r2SCAN predicts that Ti2VPd9 [P4/mmm] has a mean Bader basin volume (Ti) of 9.6 Å³, a mean Bader basin volume (V) of 10.4 Å³ and a mean Bader basin volume (Pd) of 16.4 Å³.

r2SCAN predicts that CaIrIn2 [Pnma] has a mean Bader basin volume (Ca) of 14.3 Å³, a mean Bader basin volume (Ir) of 27.9 Å³ and a mean Bader basin volume (In) of 23.8 Å³.

r2SCAN gives CrRh<sub>4</sub>Zn<sub>3</sub> [P4/mmm, tetragonal] a mean Bader basin volume (Cr) of 9.7 Å³, a mean Bader basin volume (Rh) of 16.4 Å³ and a mean Bader basin volume (Zn) of 10.5 Å³.

r2SCAN+rVV10 gives SbKrF<sub>7</sub> [P2<sub>1</sub>/c, monoclinic] a mean Bader basin volume (Sb) of 8.3 Å³, a mean Bader basin volume (Kr) of 22.8 Å³ and a mean Bader basin volume (F) of 15.5 Å³.

r2SCAN gives ordered ScSb<sub>0.75</sub>P<sub>0.25</sub> [Cmmm, orthorhombic] a mean Bader basin volume (Sc) of 11.9 Å³, a mean Bader basin volume (Sb) of 37.0 Å³ and a mean Bader basin volume (P) of 31.1 Å³.

r2SCAN predicts that Rh<sub>2</sub>IrPt<sub>6</sub> [P-1, triclinic] has a mean Bader basin volume (Rh) of 13.4 Å³, a mean Bader basin volume (Ir) of 14.9 Å³ and a mean Bader basin volume (Pt) of 15.4 Å³.

r2SCAN predicts that AgAu6Ge [P4/mmm] has a mean Bader basin volume (Ag) of 15.2 Å³, a mean Bader basin volume (Au) of 18.4 Å³ and a mean Bader basin volume (Ge) of 15.3 Å³.

r2SCAN+rVV10 gives KTl<sub>3</sub>U<sub>2</sub>S<sub>6</sub> [C2/m, monoclinic] a mean Bader basin volume (K) of 20.1 Å³, a mean Bader basin volume (Tl) of 31.2 Å³, a mean Bader basin volume (U) of 20.1 Å³ and a mean Bader basin volume (S) of 29.7 Å³.